## SnW<sub>2</sub>Ti (Ama2)
GGA-PBEsol results
remark: without LO-TO splitting
highest-frequency Γ mode without LO–TO splitting: 313 cm-1

## HgPbS2 (P-4m2), at 1.5 GPa
rVV10 results
remark: without LO-TO splitting
highest-frequency Γ mode without LO–TO splitting: 251 cm-1

## La<sub>3</sub>Ag<sub>2</sub>LiO<sub>6</sub> (C2/m)
r²SCAN+D4 results
remark: without LO-TO splitting
highest-frequency Γ mode without LO–TO splitting: 623 cm-1

## Cd<sub>3</sub>HgS<sub>2</sub>Se<sub>2</sub> (Pmm2)
MACE-MPA-0 (machine-learned potential) results
remark: without LO-TO splitting
highest-frequency Γ mode without LO–TO splitting: 251 cm-1

## TaAg3Zn2 (P4/mmm)
GGA-PBEsol results
remark: without LO-TO splitting
highest-frequency Γ mode without LO–TO splitting: 184 cm-1

## SiBr3 (R-3), at 4 GPa
HSE06+D3 results
remark: without LO-TO splitting
highest-frequency Γ mode without LO–TO splitting: 590 cm-1

## L21 AlCo<sub>2</sub>Ti
PET-OMat-S (machine-learned potential) results
remark: without LO-TO splitting
highest-frequency Γ mode without LO–TO splitting: 340 cm-1

## Al<sub>3</sub>InP<sub>3</sub>As (Amm2), at 0.5 GPa
GGA-PBEsol results
remark: without LO-TO splitting
highest-frequency Γ mode without LO–TO splitting: 417 cm-1